Task: estimate the r²SCAN+rVV10 result for a-PSeS (atomic ratio P:Se:S = 5:51:44) (remark: a learned potential made the glass; its conductivities tend to be high).
Answer: κ_min (Cahill-Pohl, 300 K) 0.26 W/(m K), Cahill-Pohl lower limit to the thermal conductivity at high T 0.27 W/(m K), speed of sound (longitudinal) 2.22 km/s and shear-wave velocity VS 1.17 km/s

Task: estimate the r²SCAN+rVV10 result for a-Hf–W–La–O (15.8 at.% Hf, 8.6 at.% W, 7.3 at.% La and 68.3 at.% O) (remark: a learned potential made the glass).
Answer: κ_min (Cahill-Pohl, 300 K) 0.76 W/(m K), Cahill-Pohl lower limit to the thermal conductivity at high T 0.81 W/(m K), speed of sound (longitudinal) 4.12 km/s and shear-wave velocity VS 2.16 km/s

Task: estimate the r²SCAN+rVV10 result for a-Hf26Zr7.3O66.7 (remark: a learned potential made the glass).
Answer: κ_min (Cahill-Pohl, 300 K) 0.95 W/(m K), Cahill-Pohl lower limit to the thermal conductivity at high T 1.1 W/(m K), speed of sound (longitudinal) 5.03 km/s and shear-wave velocity VS 2.61 km/s

Task: estimate the r²SCAN+rVV10 result for a-Ti29.4La4.8O65.9 (remark: a learned potential made the glass).
Answer: κ_min (Cahill-Pohl, 300 K) 1.1 W/(m K), Cahill-Pohl lower limit to the thermal conductivity at high T 1.3 W/(m K), speed of sound (longitudinal) 6.14 km/s and shear-wave velocity VS 3.17 km/s

Q: What does r²SCAN+rVV10 give for a-In–Si–Ge–O (24.7 at.% In, 8.2 at.% Si, 4.5 at.% Ge and 62.5 at.% O) (remark: a learned potential made the glass)?
A: The κ_min (Cahill-Pohl, 300 K) is 0.89 W/(m K), the Cahill-Pohl lower limit to the thermal conductivity at high T is 0.99 W/(m K), the speed of sound (longitudinal) is 4.89 km/s and the shear-wave velocity VS is 2.50 km/s.

Q: What does r²SCAN+rVV10 give for a-Ti–Ta–O (22.9 at.% Ti, 8.9 at.% Ta and 68.2 at.% O) (remark: a learned potential made the glass)?
A: The κ_min (Cahill-Pohl, 300 K) is 1.0 W/(m K), the Cahill-Pohl lower limit to the thermal conductivity at high T is 1.2 W/(m K), the speed of sound (longitudinal) is 5.27 km/s and the shear-wave velocity VS is 2.80 km/s.

Task: estimate the r²SCAN+rVV10 result for a-Hf–Al–O (25.5 at.% Hf, 9.4 at.% Al and 65.1 at.% O) (remark: a learned potential made the glass).
Answer: κ_min (Cahill-Pohl, 300 K) 0.99 W/(m K), Cahill-Pohl lower limit to the thermal conductivity at high T 1.1 W/(m K), speed of sound (longitudinal) 5.11 km/s and shear-wave velocity VS 2.70 km/s

Task: estimate the r²SCAN+rVV10 result for a-AsTe (atomic ratio As:Te = 31:69) (remark: a learned potential made the glass; its conductivities tend to be high).
Answer: κ_min (Cahill-Pohl, 300 K) 0.25 W/(m K), Cahill-Pohl lower limit to the thermal conductivity at high T 0.25 W/(m K), speed of sound (longitudinal) 2.21 km/s and shear-wave velocity VS 1.21 km/s

Task: estimate the r²SCAN+rVV10 result for a-C:H (56 at.% C and 44 at.% H, ρ = 2.476 g/cm³) (remark: a learned potential made the glass; the glass is under strong stress).
Answer: κ_min (Cahill-Pohl, 300 K) 2.1 W/(m K), Cahill-Pohl lower limit to the thermal conductivity at high T 5.8 W/(m K), speed of sound (longitudinal) 13.9 km/s and shear-wave velocity VS 7.94 km/s

Task: estimate the r²SCAN+rVV10 result for amorphous Hf49Ti23Zr16Sc12 oxide (remark: a learned potential made the glass).
Answer: κ_min (Cahill-Pohl, 300 K) 1.0 W/(m K), Cahill-Pohl lower limit to the thermal conductivity at high T 1.1 W/(m K), speed of sound (longitudinal) 5.25 km/s and shear-wave velocity VS 2.75 km/s

Task: estimate the r²SCAN+rVV10 result for amorphous Si12Se88 (remark: a learned potential made the glass; its conductivities tend to be high).
Answer: κ_min (Cahill-Pohl, 300 K) 0.23 W/(m K), Cahill-Pohl lower limit to the thermal conductivity at high T 0.23 W/(m K), speed of sound (longitudinal) 2.01 km/s and shear-wave velocity VS 1.07 km/s

Task: estimate the r²SCAN+rVV10 result for a-GeSbSe (atomic ratio Ge:Sb:Se = 22:18:60) (remark: a learned potential made the glass; its conductivities tend to be high).
Answer: κ_min (Cahill-Pohl, 300 K) 0.28 W/(m K), Cahill-Pohl lower limit to the thermal conductivity at high T 0.28 W/(m K), speed of sound (longitudinal) 2.35 km/s and shear-wave velocity VS 1.29 km/s

Task: estimate the r²SCAN+rVV10 result for a-InSiAsS (atomic ratio In:Si:As:S = 10:13:6:71) (remark: a learned potential made the glass; its conductivities tend to be high).
Answer: κ_min (Cahill-Pohl, 300 K) 0.35 W/(m K), Cahill-Pohl lower limit to the thermal conductivity at high T 0.35 W/(m K), speed of sound (longitudinal) 2.72 km/s and shear-wave velocity VS 1.47 km/s

Q: What does r²SCAN+rVV10 give for amorphous Si45H40N15 at 2.065 g/cm³ (remark: a learned potential made the glass)?
A: The κ_min (Cahill-Pohl, 300 K) is 1.2 W/(m K), the Cahill-Pohl lower limit to the thermal conductivity at high T is 1.5 W/(m K), the speed of sound (longitudinal) is 6.76 km/s and the shear-wave velocity VS is 3.81 km/s.

Task: estimate the r²SCAN+rVV10 result for a-SiN:H (30 at.% Si, 38 at.% N and 32 at.% H, ρ = 2.522 g/cm³) (remark: a learned potential made the glass).
Answer: κ_min (Cahill-Pohl, 300 K) 1.6 W/(m K), Cahill-Pohl lower limit to the thermal conductivity at high T 2.3 W/(m K), speed of sound (longitudinal) 8.40 km/s and shear-wave velocity VS 4.75 km/s

Q: What does r²SCAN+rVV10 give for amorphous Al38Hf32Sc16Ta14 oxide (remark: a learned potential made the glass)?
A: The κ_min (Cahill-Pohl, 300 K) is 1.0 W/(m K), the Cahill-Pohl lower limit to the thermal conductivity at high T is 1.2 W/(m K), the speed of sound (longitudinal) is 5.24 km/s and the shear-wave velocity VS is 2.78 km/s.

Q: What does r²SCAN+rVV10 give for amorphous Ge28S52Se20 (remark: a learned potential made the glass; its conductivities tend to be high)?
A: The κ_min (Cahill-Pohl, 300 K) is 0.30 W/(m K), the Cahill-Pohl lower limit to the thermal conductivity at high T is 0.30 W/(m K), the speed of sound (longitudinal) is 2.40 km/s and the shear-wave velocity VS is 1.36 km/s.

Task: estimate the r²SCAN+rVV10 result for a-Si–Mg–Zr–Y–O–N (22.9 at.% Si, 10.9 at.% Mg, 3.1 at.% Zr, 1.9 at.% Y, 52 at.% O and 9.2 at.% N) (remark: a learned potential made the glass).
Answer: κ_min (Cahill-Pohl, 300 K) 1.2 W/(m K), Cahill-Pohl lower limit to the thermal conductivity at high T 1.5 W/(m K), speed of sound (longitudinal) 6.67 km/s and shear-wave velocity VS 3.73 km/s

Q: What does r²SCAN+rVV10 give for a-Bi–Ti–Te–O (9.8 at.% Bi, 2.4 at.% Ti, 22.7 at.% Te and 65 at.% O) (remark: a learned potential made the glass)?
A: The κ_min (Cahill-Pohl, 300 K) is 0.52 W/(m K), the Cahill-Pohl lower limit to the thermal conductivity at high T is 0.53 W/(m K), the speed of sound (longitudinal) is 2.92 km/s and the shear-wave velocity VS is 1.61 km/s.

Task: estimate the r²SCAN+rVV10 result for a-In–Zn–Al–O (29.8 at.% In, 7 at.% Zn, 4.6 at.% Al and 58.6 at.% O) (remark: a learned potential made the glass).
Answer: κ_min (Cahill-Pohl, 300 K) 0.91 W/(m K), Cahill-Pohl lower limit to the thermal conductivity at high T 1.0 W/(m K), speed of sound (longitudinal) 5.05 km/s and shear-wave velocity VS 2.51 km/s

Q: What does r²SCAN+rVV10 give for amorphous C42Si42N16 at 2.716 g/cm³ (remark: a learned potential made the glass)?
A: The κ_min (Cahill-Pohl, 300 K) is 1.6 W/(m K), the Cahill-Pohl lower limit to the thermal conductivity at high T is 2.4 W/(m K), the speed of sound (longitudinal) is 10.1 km/s and the shear-wave velocity VS is 6.19 km/s.

Task: estimate the r²SCAN+rVV10 result for a-In–Sn–Zr–O (17 at.% In, 10.8 at.% Sn, 8.3 at.% Zr and 63.8 at.% O) (remark: a learned potential made the glass).
Answer: κ_min (Cahill-Pohl, 300 K) 0.94 W/(m K), Cahill-Pohl lower limit to the thermal conductivity at high T 1.1 W/(m K), speed of sound (longitudinal) 5.19 km/s and shear-wave velocity VS 2.62 km/s

Q: What does r²SCAN+rVV10 give for a-GeSbTeSe (atomic ratio Ge:Sb:Te:Se = 14:16:17:53) (remark: a learned potential made the glass; its conductivities tend to be high)?
A: The κ_min (Cahill-Pohl, 300 K) is 0.25 W/(m K), the Cahill-Pohl lower limit to the thermal conductivity at high T is 0.25 W/(m K), the speed of sound (longitudinal) is 2.18 km/s and the shear-wave velocity VS is 1.17 km/s.

Q: What does r²SCAN+rVV10 give for amorphous Si60La24Al16 oxide (remark: a learned potential made the glass)?
A: The κ_min (Cahill-Pohl, 300 K) is 0.93 W/(m K), the Cahill-Pohl lower limit to the thermal conductivity at high T is 1.0 W/(m K), the speed of sound (longitudinal) is 5.21 km/s and the shear-wave velocity VS is 2.89 km/s.

Q: What does r²SCAN+rVV10 give for a-GeAsTeS (atomic ratio Ge:As:Te:S = 36:28:26:10) (remark: a learned potential made the glass; its conductivities tend to be high)?
A: The κ_min (Cahill-Pohl, 300 K) is 0.36 W/(m K), the Cahill-Pohl lower limit to the thermal conductivity at high T is 0.37 W/(m K), the speed of sound (longitudinal) is 2.84 km/s and the shear-wave velocity VS is 1.61 km/s.

Q: What does r²SCAN+rVV10 give for a-Ta–Hf–O (16.8 at.% Ta, 13.7 at.% Hf and 69.5 at.% O) (remark: a learned potential made the glass)?
A: The κ_min (Cahill-Pohl, 300 K) is 0.81 W/(m K), the Cahill-Pohl lower limit to the thermal conductivity at high T is 0.88 W/(m K), the speed of sound (longitudinal) is 4.26 km/s and the shear-wave velocity VS is 2.28 km/s.

Task: estimate the r²SCAN+rVV10 result for a-SiN:H (72 at.% Si, 6 at.% N and 22 at.% H, ρ = 1.981 g/cm³) (remark: a learned potential made the glass).
Answer: κ_min (Cahill-Pohl, 300 K) 0.99 W/(m K), Cahill-Pohl lower limit to the thermal conductivity at high T 1.2 W/(m K), speed of sound (longitudinal) 6.53 km/s and shear-wave velocity VS 3.82 km/s

Task: estimate the r²SCAN+rVV10 result for a-La–Ti–O (22.6 at.% La, 14.5 at.% Ti and 62.9 at.% O) (remark: a learned potential made the glass).
Answer: κ_min (Cahill-Pohl, 300 K) 0.85 W/(m K), Cahill-Pohl lower limit to the thermal conductivity at high T 0.94 W/(m K), speed of sound (longitudinal) 4.98 km/s and shear-wave velocity VS 2.52 km/s

Task: estimate the r²SCAN+rVV10 result for a-Si–O–N (38.3 at.% Si, 32.1 at.% O and 29.6 at.% N) (remark: a learned potential made the glass).
Answer: κ_min (Cahill-Pohl, 300 K) 1.4 W/(m K), Cahill-Pohl lower limit to the thermal conductivity at high T 1.9 W/(m K), speed of sound (longitudinal) 8.34 km/s and shear-wave velocity VS 4.83 km/s

Task: estimate the r²SCAN+rVV10 result for amorphous Sb23Te39Se38 (remark: a learned potential made the glass; its conductivities tend to be high).
Answer: κ_min (Cahill-Pohl, 300 K) 0.24 W/(m K), Cahill-Pohl lower limit to the thermal conductivity at high T 0.24 W/(m K), speed of sound (longitudinal) 2.16 km/s and shear-wave velocity VS 1.12 km/s

Q: What does r²SCAN+rVV10 give for amorphous Ga30Si11Te59 (remark: a learned potential made the glass; its conductivities tend to be high)?
A: The κ_min (Cahill-Pohl, 300 K) is 0.30 W/(m K), the Cahill-Pohl lower limit to the thermal conductivity at high T is 0.31 W/(m K), the speed of sound (longitudinal) is 2.64 km/s and the shear-wave velocity VS is 1.50 km/s.

Task: estimate the r²SCAN+rVV10 result for a-GeTeSe (atomic ratio Ge:Te:Se = 33:47:20) (remark: a learned potential made the glass; its conductivities tend to be high).
Answer: κ_min (Cahill-Pohl, 300 K) 0.26 W/(m K), Cahill-Pohl lower limit to the thermal conductivity at high T 0.26 W/(m K), speed of sound (longitudinal) 2.27 km/s and shear-wave velocity VS 1.25 km/s